According to PET-OMat-S (machine-learned potential), ZrSe2 (P21/c) (remark: without LO-TO splitting) has a highest zone-center phonon frequency of 236 cm-1.
According to PET-OMat-S (machine-learned potential), CrMnB8 (P2/m) (remark: without LO-TO splitting) has a highest zone-center phonon frequency of 928 cm-1.